compound, case, functional, IAO charge on La [e], intrinsic atomic orbital charge on the ethylenediaminetetraacetate ligand [e], average H2O ligand charge (IAO) [e], most positive H atomic charge (IAO) [e]
monoanion [La(C₁₀H₁₂N₂O₈)(H₂O)₃]⁻ in water solution, "roughly capped square antiprismatic, singlet, ligand bound by 2 amine N and 4 carboxyl O; ligand, in any protonation state: ethylenediaminetetraacetate", ωB97M-V/SMD//B3LYP-D4 with no outer waters, 1.58, -2.81, 0.08, 0.419